Simulation summary

At the r²SCAN level, MnRu in Pm-3m shows a formation enthalpy of -0.12 eV per atom.
At the r²SCAN level, K2GeSe3 in P-1 shows a formation enthalpy of -1.02 eV per atom.
According to r²SCAN, Ti3TaN in Pm has a formation enthalpy of -0.80 eV per atom.
According to r2SCAN+D4, laitakarite (Bi4Se3) in R-3m has a formation enthalpy of -0.31 eV per atom.